DFT results

With r2SCAN meta-GGA, we obtain for an isolated Pt solute atom in titanium trialuminide (space group I4/mmm) (remark: it replaces Al; with a chemical potential of -0.34 eV for the replaced atom) an enthalpy of solution from the pure element of -1.80 eV. With r2SCAN meta-GGA, we obtain for an isolated Si solute atom in Eu$_2$Mn$_5$Al$_{12}$ (space group R-3m) (remark: it replaces Mn; with a chemical potential of -0.49 eV for the replaced atom) an enthalpy of solution from the pure element of -0.08 eV. Calculations on an isolated Hf solute atom in CaGa$_4$ (space group C2/m) with r2SCAN meta-GGA (remark: it replaces Ga; with a chemical potential of -0.17 eV for the replaced atom) yield an enthalpy of solution from the pure element of 0.39 eV. Calculations on an isolated In solute atom in δ1-molybdenum mononitride with r2SCAN meta-GGA (remark: it replaces Mo; with a chemical potential of 0.0 eV for the replaced atom) yield an enthalpy of solution from the pure element of 2.31 eV. Calculations on an isolated Si solute atom in Al$_3$TiN$_4$ (space group Pm-3m) with r2SCAN meta-GGA (remark: it replaces Ti; with a chemical potential of -2.86 eV for the replaced atom) yield an enthalpy of solution from the pure element of -0.47 eV. Calculations on an isolated Al solute atom in molybdenum hemicarbide (space group P-31m) with r2SCAN meta-GGA (remark: it replaces Mo; with a chemical potential of -0.02 eV for the replaced atom) yield an enthalpy of solution from the pure element of 0.12 eV. Calculations on an isolated Co solute atom in NaLuPd$_6$O$_8$ (space group Pm-3) with r2SCAN meta-GGA (remark: it replaces Lu; with a chemical potential of -8.29 eV for the replaced atom) yield an enthalpy of solution from the pure element of -0.93 eV. Calculations on an isolated Te solute atom in MnAl$_{12}$ (space group Im-3) with r2SCAN meta-GGA (remark: it replaces Al; with a chemical potential of 0.0 eV for the replaced atom) yield an enthalpy of solution from the pure element of 1.31 eV. Calculations on an isolated P solute atom in V$_3$Se$_4$ (space group C2/m) with r2SCAN meta-GGA (remark: it replaces Se; with a chemical potential of -0.98 eV for the replaced atom) yield an enthalpy of solution from the pure element of 0.17 eV. Calculations on a dilute Sn solute in α-Ta2C (space group P-3m1) with r2SCAN meta-GGA (remark: it replaces Ta; with a chemical potential of -0.64 eV for the replaced atom) yield an enthalpy of solution from the pure element of 2.93 eV. With r2SCAN meta-GGA, we obtain for an isolated Si solute atom in EuCdPb (space group P6$_3$mc) (remark: it replaces Pb; with a chemical potential of -0.78 eV for the replaced atom) an enthalpy of solution from the pure element of -0.19 eV. Calculations on an isolated Ta solute atom in ZrRhSn (space group P-62c) with r2SCAN meta-GGA (remark: it replaces Zr; with a chemical potential of -1.39 eV for the replaced atom) yield an enthalpy of solution from the pure element of 0.31 eV. Calculations on a dilute B dopant on a Si site in TiGeSi (space group C2/c) with r2SCAN meta-GGA (remark: with a chemical potential of -0.27 eV for the replaced atom) yield an enthalpy of solution from the pure element of 1.62 eV. Calculations on an isolated Pd solute atom in NiPt$_3$ (space group P4/mmm) with r2SCAN meta-GGA (remark: it replaces Pt; with a chemical potential of -0.03 eV for the replaced atom) yield an enthalpy of solution from the pure element of -0.15 eV. With r2SCAN meta-GGA, we obtain for an isolated Ga solute atom in La$_9$Ru$_4$In$_5$ (space group I4/mmm) (remark: it replaces In; with a chemical potential of -0.9 eV for the replaced atom) an enthalpy of solution from the pure element of -0.96 eV. With r2SCAN meta-GGA, we obtain for an isolated Mn solute atom in Re$_3$As$_7$ (space group Im-3m) (remark: it replaces As; with a chemical potential of 0.0 eV for the replaced atom) an enthalpy of solution from the pure element of -1.56 eV. With r2SCAN+rVV10, we obtain for an isolated Al solute atom in 2H-niobium(IV) selenide (remark: it replaces Nb; with a chemical potential of -2.67 eV for the replaced atom) an enthalpy of solution from the pure element of -0.44 eV. With r2SCAN meta-GGA, we obtain for an isolated Cu solute atom in CaLa$_2$Mg$_3$ (space group P4/mmm) (remark: it replaces Mg; with a chemical potential of -0.23 eV for the replaced atom) an enthalpy of solution from the pure element of 0.02 eV. Calculations on an isolated Co solute atom in MAX-phase chromium aluminium carbide with r2SCAN meta-GGA (remark: it replaces Cr; with a chemical potential of -0.06 eV for the replaced atom) yield an enthalpy of solution from the pure element of 0.60 eV. With r2SCAN meta-GGA, we obtain for an isolated Bi solute atom in dhcp lanthanum metal (remark: it replaces La) an enthalpy of solution from the pure element of -2.11 eV, an E$_{sol}$ at the solubility limit of 0.64 eV and a change in volume on solute incorporation of -21.8 Å³ per solute atom. Calculations on a dilute Cu solute in Nb4AlC3 (space group P63/mmc) with r2SCAN meta-GGA (remark: it replaces Al; with a chemical potential of -0.49 eV for the replaced atom) yield an enthalpy of solution from the pure element of 0.28 eV. With r2SCAN meta-GGA, we obtain for an isolated Mg solute atom in C15 LaNi$_2$ (space group Fd-3m) (remark: it replaces La; with a chemical potential of -0.23 eV for the replaced atom) an enthalpy of solution from the pure element of -0.33 eV. Calculations on a dilute P solute in FeB-type HfSi (space group Pnma) with r2SCAN meta-GGA (remark: it replaces Si; with a chemical potential of -0.93 eV for the replaced atom) yield an enthalpy of solution from the pure element of -1.16 eV. Calculations on an isolated Ge solute atom in CoRu$_3$ (space group P-6m2) with r2SCAN meta-GGA (remark: it replaces Co; with a chemical potential of 0.0 eV for the replaced atom) yield an enthalpy of solution from the pure element of -0.54 eV.